ωB97M-V//ωB97X-D3(BJ) gives the pre-reaction complex of the gas-phase reaction MoO₂Br₂ + Si(NH₂)₃ → MoOBr₂ + Si(O)(NH₂)₃ (doublet; second reactant: a molecular model of a K centre, which is a threefold Si with an unpaired electron; surface modeled: silicon nitride) (remark: not checked against measurements) an enthalpy minus the summed enthalpies of the isolated reactants, all at 298 K of -136.3 kJ mol⁻¹.

r2SCAN-D4//ωB97X-D3(BJ) gives an intermediate of the gas-phase silylation IrCl(CO)3 + Si2Cl6 → Ir(SiCl3)(CO)3 + SiCl4 (singlet, whose only reacting bonds are the old Ir-Cl and the new Ir-Si) (remark: not checked against measurements) an enthalpy minus the summed enthalpies of the isolated reactants, all at 298 K of -97.3 kJ mol⁻¹.

PW6B95-D3(BJ)//ωB97X-D3(BJ) predicts that an intermediate of the gas-phase insertion TiCl4 + GeH2 → Ti(GeH2Cl)Cl3 (singlet, with both the old and the new bonds, off the path) (remark: not checked against measurements) has an enthalpy minus the summed enthalpies of the isolated reactants, all at 298 K of -107.1 kJ mol⁻¹.

PW6B95-D3(BJ)//ωB97X-D3(BJ) gives the post-abstraction complex for Al(CH₃)₂Cl + O → Al(CH₂)(CH₃)Cl + OH (gas phase) (spin multiplicity 3) (remark: not checked against measurements) an enthalpy minus the summed enthalpies of the isolated reactants, all at 298 K of -224.9 kJ mol⁻¹.

PBE0-D3(BJ)//ωB97X-D3(BJ) gives the reactant complex of the gas-phase abstraction Ti(CH3)2Cp2 + O → Ti(CH2)(CH3)Cp2 + OH (spin multiplicity 3) (remark: not checked against measurements) an enthalpy minus the summed enthalpies of the isolated reactants, all at 298 K of -7.2 kJ mol⁻¹.

r2SCAN-D4//ωB97X-D3(BJ) predicts that an intermediate of the gas-phase silylation Mo(N(CH3)2)4 + SiH2Cl2 → Mo(N(CH3)2)3(SiHCl2) + HN(CH3)2 (singlet spin state, no reacting bonds other than Mo–N (old) and H–N (new)) (remark: not checked against measurements) has an enthalpy minus the summed enthalpies of the isolated reactants, all at 298 K of 86.6 kJ mol⁻¹.

ωB97M-V//ωB97X-D3(BJ) predicts that the product complex of the gas-phase ligand exchange Ir(hfac)(CO)2 + BH3 → IrH(CO)2 + BH2OC(CF3)(CHC(CF3)(O)) (singlet; hfac: hexafluoroacetylacetonate) (remark: not checked against measurements) has an enthalpy minus the summed enthalpies of the isolated reactants, all at 298 K of -96.0 kJ mol⁻¹.

PW6B95-D3(BJ)//ωB97X-D3(BJ) gives an intermediate in the formation of SiH₂(NH₂)₂ and HI from SiH₂INH₂ and NH₃ by vapor-phase protonolysis (singlet spin state, no reacting bonds other than H–N (old) and Si–N (new)) (remark: not checked against measurements) an enthalpy minus the summed enthalpies of the isolated reactants, all at 298 K of 2.9 kJ mol⁻¹.

PW6B95-D3(BJ)//ωB97X-D3(BJ) gives the reactant complex of the gas-phase protolysis Hf(N(CH3)2)3Cp + HCOOH → Hf(N(CH3)2)2(HCOO)Cp + HN(CH3)2 (total electron spin 0) (remark: not checked against measurements) an enthalpy minus the summed enthalpies of the isolated reactants, all at 298 K of -50.5 kJ mol⁻¹.

PW6B95-D3(BJ)//ωB97X-D3(BJ) gives the reactant complex of the gas-phase protolysis TaH3Cp2 + HCOOH → TaH2(HCOO)Cp2 + H2 (total electron spin 0) (remark: not checked against measurements) an enthalpy minus the summed enthalpies of the isolated reactants, all at 298 K of -38.5 kJ mol⁻¹.

ωB97M-V//ωB97X-D3(BJ) predicts that the reactant complex of the gas-phase protolysis Nb((CH3)3CN)(N(CH3)2)3 + (CH3)3CNH2 → Nb((CH3)3CNH)((CH3)3CN)(N(CH3)2)2 + HN(CH3)2 (total electron spin 0) (remark: not checked against measurements) has an enthalpy minus the summed enthalpies of the isolated reactants, all at 298 K of -36.7 kJ mol⁻¹.

PBE0-D3(BJ)//ωB97X-D3(BJ) gives the reactant complex of the gas-phase oxidative addition RuCl2(CO)2 + SiH2Cl2 → RuH(SiHCl2)Cl2(CO)2 (singlet) (remark: not checked against measurements) an enthalpy minus the summed enthalpies of the isolated reactants, all at 298 K of -61.2 kJ mol⁻¹.

ωB97M-V//ωB97X-D3(BJ) gives the reactant complex of the gas-phase protolysis Cu(dmap)2 + HCOOH → Cu(HCOO)(dmap) + Hdmap (doublet; Hdmap: 1-dimethylamino-2-propanol, dmap: 1-dimethylamino-2-propoxide) (remark: not checked against measurements) an enthalpy minus the summed enthalpies of the isolated reactants, all at 298 K of -68.8 kJ mol⁻¹.

ωB97M-V//ωB97X-D3(BJ) gives the reactant complex of the gas-phase protolysis Al(CH3)Cl2 + HCl → AlCl3 + CH4 (singlet) (remark: not checked against measurements) an enthalpy minus the summed enthalpies of the isolated reactants, all at 298 K of -30.1 kJ mol⁻¹.

r2SCAN-D4//ωB97X-D3(BJ) gives the product complex of the gas-phase ligand exchange ZnCl2 + Al(N(CH3)2)3 → Zn(N(CH3)2)Cl + Al(N(CH3)2)2Cl (total electron spin 0) (remark: not checked against measurements) an enthalpy minus the summed enthalpies of the isolated reactants, all at 298 K of -197.1 kJ mol⁻¹.

PBE0-D3(BJ)//ωB97X-D3(BJ) predicts that the product complex of the gas-phase ligand exchange Sb(N(CH3)2)3 + Si2H6 → SbH(N(CH3)2)2 + CH3N(CH3)SiH2SiH3 (total electron spin 0) (remark: not checked against measurements) has an enthalpy minus the summed enthalpies of the isolated reactants, all at 298 K of -57.0 kJ mol⁻¹.

PW6B95-D3(BJ)//ωB97X-D3(BJ) gives the post-reaction complex of the gas-phase protolysis TiH₂I₂ + H₂ → TiH₃I + HI (total electron spin 0) (remark: not checked against measurements) an enthalpy minus the summed enthalpies of the isolated reactants, all at 298 K of 151.1 kJ mol⁻¹.

PW6B95-D3(BJ)//ωB97X-D3(BJ) gives the reactant complex of the gas-phase protolysis Sc(MeCp)3 + N2H4 → Sc(NH2NH)(MeCp)2 + MeCpH (singlet; MeCpH: 1-methylcyclopentadiene) (remark: not checked against measurements) an enthalpy minus the summed enthalpies of the isolated reactants, all at 298 K of -53.0 kJ mol⁻¹.

PBE0-D3(BJ)//ωB97X-D3(BJ) gives the product complex for the gas-phase ligand-exchange reaction VOCl₃ + AlI₃ → VOCl₂I + AlClI₂ (total electron spin 0) (remark: not checked against measurements) an enthalpy minus the summed enthalpies of the isolated reactants, all at 298 K of -79.7 kJ mol⁻¹.

r2SCAN-D4//ωB97X-D3(BJ) predicts that the reactant complex of the gas-phase protolysis MoO2(OH)Br + H2O → MoO2(OH)2 + HBr (singlet) (remark: not checked against measurements) has an enthalpy minus the summed enthalpies of the isolated reactants, all at 298 K of -39.8 kJ mol⁻¹.

r2SCAN-D4//ωB97X-D3(BJ) gives the product complex of the gas-phase protolysis Ru(MeCp)2 + HCl → Ru(MeCp)Cl + MeCpH (singlet; MeCpH: 1-methylcyclopentadiene) (remark: not checked against measurements) an enthalpy minus the summed enthalpies of the isolated reactants, all at 298 K of 23.7 kJ mol⁻¹.

PBE0-D3(BJ)//ωB97X-D3(BJ) gives the product complex of the gas-phase ligand exchange Ti(CH3CH(CH3)O)4 + Si2H6 → TiH(CH3CH(CH3)O)3 + CH3CH(CH3)OSiH2SiH3 (total electron spin 0) (remark: not checked against measurements) an enthalpy minus the summed enthalpies of the isolated reactants, all at 298 K of 23.5 kJ mol⁻¹.

PBE0-D3(BJ)//ωB97X-D3(BJ) predicts that the product complex of the gas-phase ligand exchange Cu(acac)2 + AlI3 → Cu(acac)I + Al(acac)I2 (doublet; acac: acetylacetonate) (remark: not checked against measurements) has an enthalpy minus the summed enthalpies of the isolated reactants, all at 298 K of -189.1 kJ mol⁻¹.

ωB97M-V//ωB97X-D3(BJ) predicts that the reactant complex of the gas-phase abstraction Cu(P(CH3)3)Cp + CH3 → Cu(P(CH2)(CH3)2)Cp + CH4 (multiplicity = 2) (remark: not checked against measurements) has an enthalpy minus the summed enthalpies of the isolated reactants, all at 298 K of -6.0 kJ mol⁻¹.

PW6B95-D3(BJ)//ωB97X-D3(BJ) predicts that the product complex for the gas-phase ligand-exchange reaction RhCl(CO)₂ + In(CH₃)₃ → Rh(CH₃)(CO)₂ + In(CH₃)₂Cl (total electron spin 0) (remark: not checked against measurements) has an enthalpy minus the summed enthalpies of the isolated reactants, all at 298 K of -170.2 kJ mol⁻¹.

r2SCAN-D4//ωB97X-D3(BJ) gives a ligand-transfer intermediate in the gas-phase reaction ReF₆ + Al(CH₃)₂Cl → ReClF₅ + Al(CH₃)₂F (doublet, both the original and the newly formed bonds present) (remark: not checked against measurements; strong spin-orbit coupling is left out) an enthalpy minus the summed enthalpies of the isolated reactants, all at 298 K of -31.7 kJ mol⁻¹.

PBE0-D3(BJ)//ωB97X-D3(BJ) predicts that the reactant complex of the gas-phase reaction Hf(CH3O)(MeCp)2(CH3) + Si(O)(OSiH3)2 → Hf(OSi(OCH3)(OSiH3)2)(MeCp)2(CH3) (singlet; second reactant: a molecular model of a silanone, which is an Si=O; surface modeled: silica) (remark: not checked against measurements) has an enthalpy minus the summed enthalpies of the isolated reactants, all at 298 K of -187.8 kJ mol⁻¹.

r2SCAN-D4//ωB97X-D3(BJ) predicts that an intermediate of the gas-phase ligand exchange MoO2I2 + Al(N(CH3)2)3 → MoO2(N(CH3)2)I + Al(N(CH3)2)2I (singlet, with both the old and the new bonds) (remark: not checked against measurements) has an enthalpy minus the summed enthalpies of the isolated reactants, all at 298 K of -101.9 kJ mol⁻¹.

ωB97M-V//ωB97X-D3(BJ) gives an intermediate in the insertion reaction NiCl₂ + SiF₂ → Ni(SiClF₂)Cl in the gas phase (triplet spin state, new bonds formed and old bonds not yet broken) (remark: not checked against measurements) an enthalpy minus the summed enthalpies of the isolated reactants, all at 298 K of -91.5 kJ mol⁻¹.

PW6B95-D3(BJ)//ωB97X-D3(BJ) predicts that the reactant complex of the gas-phase protolysis HfCl4 + CH3CH(CH3)OH → Hf(CH3CH(CH3)O)Cl3 + HCl (singlet) (remark: not checked against measurements) has an enthalpy minus the summed enthalpies of the isolated reactants, all at 298 K of -87.7 kJ mol⁻¹.

PBE0-D3(BJ)//ωB97X-D3(BJ) gives the product complex of the gas-phase protolysis Ir(Me-amd)(CO)2 + HCl → IrCl(CO)2 + HMe-amd (singlet; HMe-amd: N,N'-dimethylacetamidine, Me-amd: N,N'-dimethylacetamidinate) (remark: not checked against measurements) an enthalpy minus the summed enthalpies of the isolated reactants, all at 298 K of -129.7 kJ mol⁻¹.

r2SCAN-D4//ωB97X-D3(BJ) predicts that the complex of Sb(N(CH₃)₂)2I with HN(CH₃)₂ formed in the gas-phase protolysis of Sb(N(CH₃)₂)3 by HI (total electron spin 0) (remark: not checked against measurements) has an enthalpy minus the summed enthalpies of the isolated reactants, all at 298 K of -131.3 kJ mol⁻¹.